Crystal  Space group  Case  Theory  Result
SrBaHfVO6  F-43m  spins alternating (001) planes  DFT-PBEsol  electronic DOS in a window of about ±0.4 eV centered on the Fermi energy 0.362 states/eV per atom; maximum local spin moment 0.622 μB; relative energy vs. FM start 47.42 meV per V atom
Sc₃Hf₂N₄  R3̄m, no. 166  -  r²SCAN+D3(BJ)-ATM  electronic DOS in a window of about ±0.2 eV centered on the Fermi energy 0.315 states/eV per atom